Task: estimate the PET-MAD-S 1.6 (machine-learned potential) result for Cu$_{2}$Au$_{2}$InSb (space group Imm2) (remark: doubtful: the cell and its end members may not have kept one structure).
Answer: mixing enthalpy with respect to F$\bar{4}$3m Cu$_{4}$InSb and F$\bar{4}$3m Au$_{4}$InSb -29.85 meV per atom